| Crystal | Space group | System | Method | Atomic volume [Å3/atom] |
|---|---|---|---|---|
| ordered Zr0.75Ti0.25O2 | I-42m | - | MACE-MPA-0+D3(BJ) (machine-learned potential) | 11.3 |
| K2MgSiO4 | F-43m | - | GGA-PBE | 17.0 |
| MgZnSi2O6 | Cm | ε_[010] = +1%, uniaxial | GGA-PBEsol | 10.2 |
| In6PAs3Sb2 | P3m1 | (0001)-plane biaxial strain: -1.2% | PET-MAD-S 1.6 (machine-learned potential) | 29.5 |